Calculated properties

| crystal | case | theory | remark | result |
|---|---|---|---|---|
| isolated neutral Hf–Tl diatomic system | lowest-energy electronic solution found, vs. two non-interacting atoms | scalar-relativistic r2SCAN | not checked against measurements | V(r = 1 Å) 325.6 eV; V(r = 1.1 Å) 207.0 eV |
| amorphous In-Ga-Zn-O (In:Ga:Zn = 10:1:1) | O atom (bonded to 4 In; 3.48 Å from the defect) at an O vacancy holding one H (charge +1; as H on metal; the missing O was bonded to 2 In and 1 Ga; nearest metals In at 1.8 Å, In at 2.2 Å, Ga at 2.8 Å, In at 3.2 Å and In at 3.6 Å) | DFT (r2SCAN) | such values missed their lab check; a learned potential made the glass; the sign means little, as η is near 1 | NQCC C_Q for ¹⁷O 0.84 MHz; η_Q 0.99 |
| the transition state in the aqueous cleavage of the Ge-H bond of Ge(GeH3)3-H (a cluster model of germanium) by HF with H3O⁺ | 3 further explicit waters, etchant at 1 mol/L, its parts already together, direct path with no adduct; at this point: Ge-F forms, Ge-H breaks and 3 H transfers | B3LYP-D4/C-PCM | - | d(Ge–H) for the bond to the leaving group 1.806 angstrom; imaginary-mode frequency ν_i (magnitude) 432 cm⁻¹; d(Ge–F) of the forming bond 2.411 angstrom; forming bond–leaving group bond angle 173 degrees |
| conversion of [Zr(OH)2(H2O)6]²⁺ to [Zr(C3H4O3)(H2O)6]²⁺ in water with uptake of one C3H6O3 and loss of 2 H2O | ligand, in any protonation state: L-lactate | ωB97M-V/SMD//B3LYP-D4 with 12 explicit outer waters | not checked against measurements, and ωB97M-V/SMD's mean absolute error on binding constants is 2.5 log units | logarithm of the equilibrium constant (log_10 K) at 25 °C 6.1; standard free energy of reaction (ΔG°_r, 25 °C) -35.1 kJ/mol |
| bare RuAl(110) surface | ordered monolayer of the phosphonic acid C8H19O3P (R-PO(OH)2 → RPO3* + H2, R = octyl), 3.99 molecules/nm², 1 per cell | optB88-vdW on rev-vdW-DF2 geometries | not checked against measurements; r2SCAN+rVV10's magnetism here may be an artefact; noisy by about 0.05 eV | WF of the uncoated surface 4.92 eV |
| α-In2Se3-type monolayer of In2SSe2 (Se-In-S-In-Se from the bottom) | in a form with sixfold metals and the middle anion centred (AbCaB), on its own relaxed lattice | r2SCAN+rVV10 | not checked against measurements | energy relative to the polar form 118.18 meV per 5-atom cell |
| iridium(111) carrying a quarter monolayer of oxygen in fcc hollows, (2×2) | band of the skeletal bend at CH bonded to two C and Ru (mixed with the antisymmetric Ru-C stretch of CH bonded to two C and Ru; the 3rd highest in wavenumber of 3 such; 2 modes per cell) at the reacting site after the step Ru(EtCp)2 → C14H17Ru* + H* (Ru(EtCp)2 dissociates at a C-H bond of an ethyl's CH3), A_cell = 1.0 nm² | DFT (PBEsol) | not checked against measurements; the product may have lower forms | IR intensity per cell from the dynamic dipole normal to the surface 0.3 km/mol |
| polar orthorhombic (Pca21) Hf0.5Zr0.5O2 with Zn on 3.12% of the cation sites and compensating vacancies on 1.56% of the O sites | (111) film at -2% biaxial strain, one quasi-random Zr16Hf15ZnO63 cell, lowest unconstrained path found for polarization reversal in 32 formula units | DFT (r2SCAN) | not checked against measurements | ferroelectric switching barrier 26.5 meV per formula unit |